DFT results

polar orthorhombic (Pca21) ZrO2 with Y on 6.25% of the cation sites and Ta on 6.25% of the cation sites, clamped to the polar phase's (001) plane at -2% biaxial strain, in its own lowest orientation, one quasi-random Zr28Y2Ta2O64 cell by r2SCAN+rVV10 -> mean Bader charge of Y 2.25 e, mean Bader charge of Zr 2.69 e, mean Bader charge of Ta 3.03 e, mean Bader charge of O -1.34 e
an isolated pair of neutral Be and Ar atoms, lowest electronic state found, spin-unrestricted by scalar-relativistic r2SCAN -> expectation value of S² (0.3 Å apart) 2.00, expectation value of S² (0.35 Å apart) 2.00, expectation value of S² (0.4 Å apart) 2.00, expectation value of S² (0.45 Å apart) 2.00, expectation value of S² (0.5 Å apart) 2.00, expectation value of S² (0.6 Å apart) 2.01
tetragonal PbTiO₃, Asᵢ center by DD-RSH-CAM (remark: a lower state may be missing; this method missed its lab check) -> highest stable charge 5 e, lowest stable charge -1 e
a-InGaO (In:Ga = 1:2), O atom (bonded to 2 In and 1 Ga; 3.46 Å from the defect) at an O vacancy (charge +2; the missing O was bonded to 4 In; nearest metals In at 2.0 Å, In at 2.2 Å, In at 2.5 Å, Ga at 3.2 Å and In at 3.5 Å) by r2SCAN meta-GGA (remark: such values missed their lab check; a learned potential made the glass; includes a lasting rearrangement of the glass; the sign means little, as η is near 1) -> quadrupole coupling C_Q of ¹⁷O 6.20 MHz, field-gradient asymmetry η 0.92